Computed values

Q: What does GGA-PBEsol give for orthorhombic Pt10TlInAsP (Pmm2)?
A: The mean interatomic distance between indium and its 12 nearest neighbouring atoms is 2.844 angstrom.